the reaction CH3CHNCH3* → CH3CNCH3* + H* on Cu(111); harmonic transition-state theory on rev-vdW-DF2 (remark: this method missed its lab check on barriers); log₁₀ of the forward rate constant kf (s⁻¹) at 200 °C: 4.0; log₁₀ of the forward rate constant kf (s⁻¹) at 300 °C: 5.5; log₁₀ of the forward rate constant kf (s⁻¹) at 400 °C: 6.6; 300 °C reverse rate constant per site at unit coverages, log10(k/s⁻¹): 7.6; common logarithm of the reaction probability per molecule striking the surface from the gas at 300 °C: -5.0
beta-silicon nitride (space group P6_3/m), substitutional Ga impurity at the Si site (Ga_{Si}), charge -1, atom: Si with 4 N at 1.68 to 1.75 Å, 2.9 Å from the defect; PBEsol ΔSCF on r2SCAN geometries (remark: such values missed their lab check; the frozen core may make Si's shifts 10 to 20% too large); ΔEB(Si 2p) relative to the perfect crystal: -0.74 eV
rutile TiO2, (111) film clamped to the lattice of MoO2, space group C2/c, the ideal rutile cell's axes a ≤ b, single domain at 0 K and fixed strain; DFT (LDA) (remark: the same calculation in r2SCAN+rVV10 missed its lab check; undoped rutile TiO2 comes out much too soft); ⟨εs⟩: 92.0; static relative permittivity along the film normal: 102; static dielectric tensor component εaa: 65.1; static dielectric constant along b: 65.1; static dielectric constant along c: 146
Σ11 (332)[1-10] symmetric tilt grain boundary in rock-salt ZrN; RPBE (remark: not checked against measurements; a lower structure may exist; the cut leaves faces that lie above the crystal's plain ones); work of separation (W_sep): 3.02 J m⁻²
a-In-Zn-O (cation ratio In:Zn = 1:3), Zn atom (neighbours O at 1.95, 1.98 and 1.99 Å; H at 1.64 Å; nearest metal Zn at 2.77 Å; 1.64 Å from the defect) at an O vacancy holding two H (charge 0; as two H on metals; the missing O was bonded to 1 In and 3 Zn; nearest metals Zn at 1.9 Å, Zn at 2.1 Å, Zn at 2.2 Å, In at 2.3 Å and Zn at 3.0 Å); LAK ΔSCF on r2SCAN geometries (remark: not checked against measurements; a learned potential made the glass); XPS chemical shift ΔEb of the Zn 2p level relative to its mean in the defect-free film: -0.03 eV
a free-standing (112) film of 8 cation layers cut from tetragonal (P42/nmc) Hf0.5Zr0.5O2, indexed on a 3.6 × 3.6 × 5.2 Å cell, Hf and Zr in alternate planes, with 3 H2O taken up on each face per 37 Å² cell; r2SCAN+rVV10 (remark: not checked against measurements; it may have no barrier to the lower form; only metastable); percentage change from bulk in the separation of cation layers 1 and 2 (labelled from the surface inwards, mean of upper and lower faces): -7.0 %; percentage change from bulk in the separation of cation layers 2 and 3 (labelled from the surface inwards, mean of upper and lower faces): 7.5 %; percentage change from bulk in the separation of cation layers 3 and 4 (labelled from the surface inwards, mean of upper and lower faces): -1.4 %; percentage change from bulk in the separation of cation layers 4 and 5 (labelled from the surface inwards, mean of upper and lower faces): 3.1 %
OSG (SiCOH) with one methyl group per Si atom (modeled as Si22C22O33H66), reaction Si-CH3 + H2 → Si-H + CH4 of one molecule with one Si-CH3 bond, for one 1.85 Å Si–C bond selected for low product energy, attacked Si coordinated by 3 O and 1 C, leaving C by 3 H and 1 Si, at 110°, 110° and 113° to the breaking bond; transition-state theory on r2SCAN+rVV10 (remark: not checked against measurements; the glass is a bond-switching model; other bonds change too; no tunnelling or back reaction); log10 of the pre-exponential factor in s⁻¹ at 900 °C, including the zero-point contribution: 10.9
bare W(110) surface, reaction [CH3O3S]* + Mo(CO)6 → [CH3O3S]Mo(CO)5* + CO at a full inhibitor layer of methanesulfonic acid (bound by MeSO3H → CH3SO3* + ½ H2; 6.1 per nm²), less one molecule per cell,, at a gas pressure of 10 Pa, in a 1.48 nm² simulation cell; transition-state theory on r2SCAN+rVV10 (remark: not checked against measurements; with estimated vibrations); Arrhenius activation energy of the reaction from the adsorbed state at 250 °C: 1.25 eV; base-10 logarithm of the Arrhenius A factor for reaction from the adsorbed precursor state in s⁻¹ at 250 °C: 10.0; log10 k_fwd (k_fwd in s⁻¹, adsorbed reactant) at 250 °C: -2.1; log10 of the back-reaction rate constant in s⁻¹ at 250 °C: 4.2; log10 of the reactive sticking coefficient at 250 °C: -15.7